Simulation summary

| formula | space group | system | method | remark | result | expt. |
|---|---|---|---|---|---|---|
| ordered SnTe0.875Se0.125 | R3m | temperature: 300 | Boltzmann equation in r2SCAN | - | average phonon broadening relative to mode frequency at 300 K from the BTE with the r2SCAN functional 3.68 % | - |
| Ca3GaN3 | P6_3/m | - | r2SCAN, of the electrons alone, at long wavelengths | - | Δn 0.334; optical refractive index 2.414 | - |
| Hf4NiP | I422 | - | r2SCAN, from the Fermi surface | - | ⟨ħω_p⟩ 2.82 eV | - |
| CuZn2(AsO4)2 | P-1 | - | r2SCAN+U | - | Λ_50 (r2SCAN+U phonon BTE, 300 K) 35.5 nm; Γ_4ph/Γ_total of heat-carrying phonons at 300 K (r2SCAN+U, BTE) 7.8 % | - |
| Fe5GeB2 | I4/mcm | - | r2SCAN+rVV10 | - | max. atomic moment 2.62 μB; net magnetization 1.67 T; absolute value of the spin polarization at E_F 42 %; ferromagnetic stabilization energy relative to the lowest competing magnetic order 24 meV per magnetic atom | - |
| Y6Ir5 (20-3) | C2/m | - | r2SCAN+rVV10 | - | surface energy 1.5 J m⁻² | - |
| AlSiO3 | P-31m | - | DFT-r2SCAN | - | mean atomic volume 11 A^3/atom | - |
| PmHg2Te | Cmcm | (101) surface | r2SCAN+rVV10 | - | workfunction 3.6 eV | - |
| Bi3InS6 | P2_1/m | - | optB86b-vdW | - | heat of formation -0.5 eV per atom | - |
| InOBr | Pmmn | - | r2SCAN+rVV10 | - | rigidity modulus 23 GPa; elastic modulus 56 GPa | - |
| ZrAuIn | F-43m | - | DFT-HSE06 | - | κ_L along the highest-κ_L direction (BTE, HSE06, 300 K) 13.61 W/m-K; κ_L enhancement of the isotopically pure crystal over natural abundance at 300 K in HSE06 1.04 % | - |
| alpha-V2O5 | Pmmn | - | TASK | - | excess of the minimum direct energy gap over E_g (DFT, TASK functional) 0.29 eV | - |
| CsPrCdTe3 | Cmcm | - | r2SCAN+rVV10 | - | mass density 5.50 g/cc; decomposition energy (negative if stable) -21 meV/atom | density 5.515 g/cm³ (orthorhombic, calculated from X-ray cell) |
| AgMg2InS4 | Cm | - | Boltzmann equation in the hybrid HSE06 | - | off-diagonal share of the phonon thermal conductivity at 300 K calculated with HSE06 5.56 %; max-to-min anisotropy ratio of the phonon thermal conductivity at 300 K from HSE06 BTE calculations 2.05; lowest directional lattice thermal conductivity at 300 K from the Boltzmann transport equation with HSE06 1.60 W/m-K; mean phonon Γ/ω (HSE06, 300 K) 2.7 %; orientationally averaged κ_ph at T = 300 K from the BTE with HSE06 force constants 2.38 W/m-K | - |
| ordered In0.5Ga1.5O3 | Cm | - | r2SCANh | - | ε_s 13 | - |
| silicon monoselenide (SiSe) | Cmc2_1 | - | G₀W₀@r2SCAN, with spin-orbit coupling where it matters, averaged at 300 K, over all directions | - | mean G₀W₀ electron effective mass 0.405 m_0 | - |
| PbLa2Te4 | I-42d | - | DFT-HSE06 | without LO-TO splitting | highest Γ-point phonon frequency 126 1/cm | - |
| Sc5W2C7 | Cmmm | - | DFT-r2SCAN | - | calculated energy band gap 0.0 eV | - |
| BaAs2 | Pc | - | DD-RSH-CAM with spin-orbit coupling | - | calculated smallest vertical gap relative to the band gap E_g, both from DD-RSH-CAM 0.04 eV | - |
| Sr3Ga3N5 | P-1 | - | DFT-HSE06 | - | calculated direct band gap 2.56 eV | - |
| ScInSn | Cmcm | - | r2SCAN+rVV10 | - | bulk modulus K 71 GPa | - |
| Ca2FeIrO6 | P21/c | (001) surface | DFT-r2SCAN | - | surface energy 1.3 J m⁻² | - |
| Mg2VO3 | P-3m1 | - | Boltzmann equation in r2SCAN+U | without scattering by spins | r2SCAN+U Boltzmann-transport phonon thermal conductivity anisotropy factor (highest/lowest direction) at T = 300 K 1.36; κ_lat along the lowest-conductivity axis (T = 300 K, BTE, r²SCAN+U) 24.99 W/m-K; Tr(κ_ph)/3 at 300 K from the phonon Boltzmann equation at the r2SCAN+U level 31.06 W/m-K | - |
| Hf4AlC2 | Cmcm | - | DFT-r2SCAN | - | rigidity modulus 115 GPa; elastic modulus 280 GPa | - |
| Na5Nd4Si4O16F | I-4 | - | DD-r2SCANH | 4f levels left out | bandgap difference (lowest direct − fundamental, DD-r2SCANH) 0.03 eV | - |
| NbVO4 | C2/m | - | HSE06, on the structure from r2SCAN+U, of the electrons alone, at long wavelengths | - | Δn 0.084; optical refractive index 2.146 | - |
| LaPdZnSi2 (103) | I-4m2 | - | DFT-r2SCAN | - | surface energy 1.2 J m⁻² | - |
| CuAsS2 | Pnma | - | HSE06+D3 | - | calculated direct band gap 1.45 eV; mass density 4.66 g/cc; decomposition energy (negative if stable) 18 meV/atom | - |
| Zr6N2H | Pnnm | - | r2SCAN with the coupling to phonons | - | electronic heat capacity coefficient γ_el (r2SCAN functional) 18.34 mJ/(mol K²) | - |
| wurtsalt ZnZrN2 | - | temperature: 300, grain: 2, mass of: Zn, mass: 28.0 | Boltzmann equation in r2SCAN, with Zn's mass set to 28 | - | mean phonon thermal conductivity κ_ph for 2 nm grains at 300 K from the Boltzmann transport equation with r2SCAN force constants and an altered mass for one atomic species 1.57 W/m-K | - |
| Ti3Co3Ga | Cmcm | - | isotropic Eliashberg theory in r2SCAN | - | isotropic Eliashberg T_c 0.8 K | - |
| CaZr2Ir2 (101) | I4/mmm | - | DFT-r2SCAN | - | surface energy 1.5 J m⁻² | - |